First-principles data

According to vdW-DF2, Ta(NtBu)(NEt2)3 adsorbed on bare Ti(0001) (coverage 0.64 per nm², intact) (remark: at best metastable, as a reacted form is lower in r2SCAN+rVV10) has a shortest bond from adsorbate Ta to surface Ti of 3.03 Å.